Calculated properties

With GGA-PBEsol, we obtain for LiNbWO6 (P3) a mass per unit volume of 6.51 g/cm³.